Computed values

DFT (r2SCAN) gives the (001) facet of OsPS [P2₁/c, no. 14] a surface energy per unit area of 1.5 J m-2.